First-principles data

The reaction O-H* + Hf(MeCp)2Me(OMe) → O-Hf(MeCp)2(OMe)* + CH4 (Hf(MeCp)2Me(OMe) = methoxo(methyl)bis(methylcyclopentadienyl)hafnium) at a full inhibitor layer of (dimethylamino)trimethylsilane (bound by SiMe3(NMe2) + H* → SiC3H9* + C2H7N; 2.8 per nm²) on amorphous SiO2 with 4.1 OH/nm² (10 Pa gas pressure, 1.45 nm² cell) was studied in transition-state theory on optB88-vdW//r2SCAN+rVV10 (remark: not checked against measurements; a structure isn't fully relaxed; from a constrained structure, not a true saddle; one patch of a glass that a learned potential made; the final products' energy is unknown; the slab has a lower form; with estimated vibrations), where its base-10 logarithm of the per-site net rate in s⁻¹ at 150 °C, assuming no competing reactions equals -33.9, its base-10 logarithm of the per-site net rate in s⁻¹ at 250 °C, assuming no competing reactions equals -28.1 and its base-10 logarithm of the per-site net rate in s⁻¹ at 350 °C, assuming no competing reactions equals -24.2. aqueous [RuF3(OH)(H2O)2] (octahedral, triplet) was studied in ωB97M-V/SMD//B3LYP-D4 with no outer waters, where its IAO partial charge of Ru equals 1.81 e, its mean IAO partial charge on the F ligands equals -0.60 e, its IAO charge per coordinated H2O (avg.) equals 0.20 e, its hydroxide ligand IAO charge equals -0.41 e, its IAO charge on the most positive H equals 0.454 e and its spin population ρ_s(Ru) equals 1.64. A free-standing 0.59 nm thick (001) film of NbAs (space group I41md) (4 atomic layers, unlike faces with the top one Nb-terminated) was studied in r²SCAN (remark: magnetic here, unlike the bulk, perhaps spuriously), where its g(E_F), electronic density of states per atom at the Fermi level equals 0.422 states/(eV atom). the gas-phase reaction SiH3Me + NH3 → SiH3(NH2) + CH4 was studied in ωB97M(2)//PBE0-D3(BJ), where its ΔH_rxn at 298 K equals -47.4 kJ/mol. Within harmonic transition-state theory on optB88-vdW//rev-vdW-DF2, the reaction SiFI* → SiF* + I* on Ni/Si-terminated NiSi(010) (axes b < a < c) (remark: the same calculation in rev-vdW-DF2 missed its lab check on barriers) is found to have a log10 of the forward rate coefficient in s⁻¹ at 200 °C of 10.3, a log10 of the forward rate coefficient in s⁻¹ at 300 °C of 10.7, a log10 of the forward rate coefficient in s⁻¹ at 400 °C of 11.1 and a log10 of the reverse reaction rate per site in s⁻¹ at unit coverages and 300 °C of 7.9. Within transition-state theory on optB88-vdW//r2SCAN+rVV10, the reaction MoOCl4 → MoOCl3* + Cl* on pristine Pt(111) (10 Pa gas pressure, 1.07 nm² cell) (remark: r2SCAN+rVV10 missed its lab check on sticking probabilities; an upper limit; its electronic state is in doubt; no saddle was found) is found to have a base-10 logarithm of the per-site net rate in s⁻¹ at 150 °C, assuming no competing reactions of 4.2, a base-10 logarithm of the per-site net rate in s⁻¹ at 250 °C, assuming no competing reactions of 4.2, a base-10 logarithm of the per-site net rate in s⁻¹ at 350 °C, assuming no competing reactions of 2.8 and a base-10 logarithm of the per-site net rate in s⁻¹ at 450 °C, assuming no competing reactions of 0.6. Within RPBE, a single copper adatom on nickel (111) subjected to 1.5% in-plane biaxial compression (remark: not checked against measurements) is found to have an E_a for hopping along the fast-diffusion direction of 0.059 eV. the gas-phase ion-pair formation e⁻ + SnCl2(NMe2) → SnCl2⁻ + NMe2⁺ + e⁻ was studied in PBE0-D3(BJ)//ωB97X-D3(BJ) (remark: not checked against measurements; a ground state's spin is unsure; the ion is taken intact, though it has a lower isomer), where its thermochemical threshold E_th(0 K) equals 8.13 eV. substitutional Cl on Ru sites at the RuAl(110)/3C-SiC(111) interface (Si-terminated SiC) (one solute per 1.64 nm² of interface, lattice-matched at 13:20 surface cells with a 16.1° twist, mismatch strain of 0.8% and -1.3% taken up by SiC) was studied in r²SCAN (remark: this method missed its lab check; an idealized interface, with no sites tried inside the SiC; the host has moments that may be an artifact), where its change in ideal work of separation per segregant atom, Rice-Wang thermodynamic model, segregant on the RuAl fracture surface (negative if embrittling) equals -2.80 eV and its change in work of separation per unit area, solute on the RuAl fracture surface equals -0.27 J m⁻². Within HSE06 on r2SCAN geometries, an O atom (bonded to 1 In and 2 Zn; to 2 In and 2 Zn without the defect; 3.17 Å from the defect) at interstitial H (charge -1; as a hydroxyl; nearest metals Zn at 2.4 Å, Zn at 2.5 Å, In at 2.6 Å, In at 2.6 Å and In at 3.1 Å) in In-Ga-Zn oxide (amorphous, 5:1:6 metal atomic ratio) (remark: such values missed their lab check; a learned potential made the glass; it may ionize in a larger cell; metals trap two of the electrons, and in HSE06 such forms are almost never as stable as charge +1; includes a lasting rearrangement of the glass) is found to have a ¹⁷O QCC (C_Q) of 5.54 MHz. Within r²SCAN, CaF2 (space group Fm-3m) (fluorite lattice, pulled along [110], free to deform laterally and in shear) is found to have a transverse strain perpendicular to the loading direction and to [001] at 1% tensile strain of -0.5 %, a transverse strain perpendicular to the loading direction and to [001] at 2.5% tensile strain of -1.1 %, a transverse strain perpendicular to the loading direction and to [001] at 5% tensile strain of -2.2 %, a transverse strain perpendicular to the loading direction and to [001] at 7.5% tensile strain of -3.1 % and a transverse strain perpendicular to the loading direction and to [001] at 10% tensile strain of -4.0 %. An ordered monolayer of the thiol C2H6S (R-SH → RS* + ½ H2, R = ethyl) on clean tantalum (110) surface (4.35 molecules per square nanometre, with 1 in the computational cell) was studied in BEEF-vdW on rev-vdW-DF2 geometries (remark: not checked against measurements), where its energy change per molecule on reaction of the gas with the uncoated surface (negative if energy is released) equals -2.55 eV and its bare-substrate work function equals 5.01 eV. Cr replacing Si (Cr_Si) in 4H-SiC (space group P6_3mc) (4H polytype, charge +1, spin 1/2, on the hexagonal site of Si, about C1 symmetry, nucleus: Si with 4 C at 1.87 to 1.91 Å, 3.1 Å from the atom with the most spin, the higher in isotropic coupling's size of 2 such) was studied in HSE06 (remark: the isotropic part lacks core polarization), where its Fermi-contact hyperfine coupling a for silicon-29 equals -17.1 MHz and its anisotropic part b of the silicon-29 hyperfine interaction (where A∥ = a + 2b) equals -2.00 MHz. A C atom (in C2H5; bonded to 2 H and C, and to In of the surface) of reacted InEt3 (split into C4H10In (on O) and C2H5 (on In)) on bare amorphous InGaZnO4 (coverage 0.86 per nm²) was studied in HSE06 ΔSCF on r2SCAN+rVV10 geometries (remark: not checked against measurements; one small patch, and a learned potential made the glass; other products may be lower), where its core-level C 1s binding-energy shift (relative to C bonded to 2 H, C and In in gaseous InEt3) equals 0.67 eV. Within HSE06 on r2SCAN geometries, a Ga atom (neighbours O at 1.83, 1.86, 1.87 and 1.90 Å; nearest metal Ga at 2.97 Å; 4.62 Å from the defect) at an O vacancy holding one H (charge 0; as H on metal; the missing O was bonded to 3 Ga; nearest metals Ga at 1.7 Å, Ga at 1.8 Å, Ga at 2.0 Å, Ga at 3.2 Å and Ga at 3.5 Å) in a-Ga-Zn-O (cation ratio Ga:Zn = 5:1) (remark: not checked against measurements; a learned potential made the glass; this method's Ga and In couplings were 30 to 70% too small in two measured radicals; the isotropic part lacks core polarization; this form is never the stable one in HSE06) is found to have a ⁶⁹Ga Fermi-contact hyperfine constant of 114 MHz, a ⁶⁹Ga hyperfine tensor principal component with the smallest absolute value of 110 MHz, a principal ⁶⁹Ga HFCC (middle in magnitude) of 110 MHz and a principal ⁶⁹Ga HFCC (largest in magnitude) of 122 MHz. the aqueous oxidation of the Si-H bond of Si(SiH3)(CH3)(OH)-H (a cluster model of silicon with carbon) by peracetic acid (+3 explicit H2O, 1 M etchant, 1-step oxidation, alternative to the lowest route found) was studied in r2SCAN-D4/SMD//B3LYP-D4 (remark: this method missed its lab check), where its overall free-energy barrier ΔG‡ (25 °C, largest climb from the reactants or any earlier minimum) equals 59.5 kJ/mol. Within ωB97X-D3(BJ), gaseous ScCl3(OMe2)⁺ (doublet, cation of: trichloro(dimethyl ether)scandium) is found to have a shortest Sc–Cl bond length (central atom to ligand) of 2.227 Å, a longest Sc–Cl distance from the central atom to a ligand of 2.379 Å, a Sc–O distance of 2.059 Å, a θ_min(Cl–Sc–Cl) of 67 deg, a maximum Cl–Sc–Cl valence angle of 125 deg and a min ∠Cl-Sc-O of 111 deg. Within B2GP-PLYP-D3(BJ)//ωB97X-D3(BJ), YCl3(AsH3) → YCl2(AsH3) + Cl (gas phase) (remark: not checked against measurements) is found to have a bond dissociation energy at 0 K of 5.74 eV. Within CCSD(T)//ωB97X-D3(BJ), gaseous Et2S (name: diethyl sulfide) is found to have an ionization energy without geometry relaxation of 8.51 eV and an IP_ad of 8.38 eV. A Si–Sn defect pair (Si_Hf–Sn_Hf) in baddeleyite-type HfO2 (charge -2, atom: Si with 4 O at 1.63 to 1.71 Å, part of the defect) was studied in r2SCAN ΔSCF (remark: such values missed their lab check; the frozen core may make Si's shifts 10 to 20% too large), where its Si 2p core-level shift with respect to Si_Hf in the 0 charge state equals -0.66 eV, its initial-state Si 2p binding-energy shift with respect to the Si_Hf defect with charge 0 equals -0.64 eV and its Si 2p XPS shift due to final-state effects (referenced to silicon substituting for hafnium in the 0 charge state) equals -0.02 eV. Within r2SCAN+rVV10, a surface Si atom (bonded to 2 Si, and to 2 F of the adsorbate; 1.1 Å above the adsorbate-free surface's top heavy atom) beside reacted SF4 (split into F2S (on Si) and 2 × F (on Si)) on Si(100)-(2×1), with one H on each dimer atom (coverage 0.85 per nm²) (remark: other products may be lower) is found to have a bond length d(Si-Si) of 2.43 Å and a surface–adsorbate Si–F bond length of 1.61 Å. Within scalar-relativistic CCSD(T), the isolated neutral S–Ba diatomic system (zero of energy at infinitely separated atoms, lowest electronic state obtained) (remark: not checked against measurements) is found to have an energy relative to the separated atoms at R = 1.5 Å of 22.91 eV, an energy relative to the separated atoms at R = 1.6 Å of 14.61 eV, an energy relative to the separated atoms at R = 1.8 Å of 4.625 eV, an energy relative to the separated atoms at R = 2 Å of -0.447 eV and an energy relative to the separated atoms at R = 2.2 Å of -2.864 eV. Within r2SCAN-D4//ωB97X-D3(BJ), the electron-induced heterolytic cleavage SnCl3 → SnCl2⁺ + Cl⁻ in the gas phase (remark: not checked against measurements) is found to have a thermochemical threshold E_th(0 K) of 8.26 eV. Within r2SCAN+SOC + Boltzmann transport with a constant mean free path, BiRe2O6 (space group C2/c) (structure optimized with r2SCAN, axes chosen so that a > c > b) (remark: not checked against measurements) is found to have a transverse orbital magnetoresistance Δρ/ρ at Bλ = 100 T nm (averaged over three axes) of 1.1 %, a transverse orbital magnetoresistance Δρ/ρ at Bλ = 1000 T nm (averaged over three axes) of 47 %, an ordinary (orbital) longitudinal magnetoresistance averaged over three axes at a field–mean-free-path product of 100 T nm of 0.48 % and an ordinary (orbital) longitudinal magnetoresistance averaged over three axes at a field–mean-free-path product of 1000 T nm of 15 %.